Crystal  Symmetry  Functional  Shortest Ir–O bond length [Å]  Shortest Mg–O bond length [Å]  Shortest Ba–O bond length [Å]
Ba₄Ir₃MgO₁₂  R3̄m  r2SCAN meta-GGA  1.93  2.08  2.89